- densified amorphous SiO2, one H2O molecule, at one cell's bottleneck, in a ring of 7 Si and 7 O atoms, centred 2.16 Å from the nearest atom of the undisturbed glass, closest contact H to O 1.87 Å: rev-vdW-DF2 on r2SCAN+rVV10 geometries (remark: not checked against measurements; the glass is a bond-switching model; a lower path may be missing) activation energy for permeation, from the gas phase to the top of the easiest path through the glass 0.72 eV, overall diffusion barrier along the optimal minimum-energy path (MEP) through the glass, referenced to the lowest-energy site 1.03 eV
- zinc(II) oxide (ZnO), In_Zn, charge +1: HSE06 (partly with r2SCAN force constants) + T-matrix (remark: not checked against measurements; the defect's scattering is probably a little low; a weak resonance can come from the cell's size) phonon-scattering resonance frequency f_res 2.5 THz
- surface reaction Al(CH3)2Cl* + TiCl4* ⟶ Al(CH3)2Cl2* + TiCl3* on the Al-terminated Al3Ti(110) slab: harmonic transition-state theory on RPBE//rev-vdW-DF2 (remark: close to its periodic image, so may depend on the cell's size) common logarithm of the rate constant of the back reaction in s⁻¹ per site, at 300 °C and unit coverages -1.3
- V_O near the a-SiO2/a-InGaZnO4 interface, 1.2 Å into the amorphous InGaZnO4 from interface 2, total charge +1, reaction: H in the O vacancy → the vacancy + H on a nearby anion: HSE06 + transition-state theory with a kT/h prefactor (remark: one path at one site in one model; not checked against measurements) lg(k_f/s⁻¹), ZPE-corrected, at 125 °C 1.6, lg(k_f/s⁻¹), ZPE-corrected, at 400 °C 6.4